{"formula": "CaLaRuNi", "sg": "Amm2, #38", "xc": "r2SCAN meta-GGA", "enthalpy of formation [eV/atom]": -0.1}
{"formula": "MgZr3", "sg": "Pmm2, #25", "xc": "HSE06 hybrid DFT", "remark": "doubtful: it includes the strain energy of another functional's geometry", "enthalpy of formation [eV/atom]": 0.1}
{"formula": "TiMoSiC3", "sg": "P3m1, #156", "xc": "LAK", "remark": "doubtful: it includes the strain energy of another functional's geometry", "enthalpy of formation [eV/atom]": 0.0}
{"formula": "IrPtCuAl", "sg": "F-43m, #216", "xc": "r2SCAN meta-GGA", "enthalpy of formation [eV/atom]": -0.6}
{"formula": "Rb5LiO6", "sg": "Imm2, #44", "xc": "MACE-MPA-0 (machine-learned potential)", "enthalpy of formation [eV/atom]": -1.2}
{"formula": "Sr4AuGa", "sg": "P4/mmm, #123", "xc": "GGA-PBEsol", "enthalpy of formation [eV/atom]": -0.4}
{"formula": "TiNb2Sb", "sg": "P42/mmc", "xc": "HSE06 hybrid DFT", "enthalpy of formation [eV/atom]": -0.4}
{"formula": "CsCuAlF6", "sg": "C2, #5", "xc": "HSE06 hybrid DFT", "enthalpy of formation [eV/atom]": -3.0}
{"formula": "LaPt3B", "sg": "Pm-3m, #221", "xc": "HSE06 hybrid DFT", "enthalpy of formation [eV/atom]": -0.8}
{"formula": "Sc4AlC2Sb", "sg": "P-6m2, #187", "xc": "r2SCAN-L", "remark": "doubtful: it includes the strain energy of another functional's geometry", "enthalpy of formation [eV/atom]": -0.7}
{"formula": "In3Al3PAs5", "sg": "P3m1, #156", "xc": "revTPSS", "remark": "doubtful: it includes the strain energy of another functional's geometry", "enthalpy of formation [eV/atom]": -0.3}
{"formula": "KBeSb", "sg": "P6_3/mmc, #194", "xc": "PET-OMAD-S+D3(BJ) (machine-learned potential)", "enthalpy of formation [eV/atom]": -0.2}
{"formula": "GaBNP", "sg": "Pmc2_1, #26", "xc": "vdW-DF2", "enthalpy of formation [eV/atom]": -0.2}
{"formula": "ordered K2Si0.5Ge0.5Sb2", "sg": "I222, #23", "xc": "AM05", "enthalpy of formation [eV/atom]": -0.3}
{"formula": "B27 titanium monosilicide", "expt.": "formation enthalpy -39.2 kcal/mol, or -0.85 eV/atom (orthorhombic)", "xc": "TPSS", "enthalpy of formation [eV/atom]": -0.8}
{"formula": "Pt2NiIn", "sg": "P4/mmm, #123", "xc": "r2SCAN meta-GGA", "enthalpy of formation [eV/atom]": -0.4}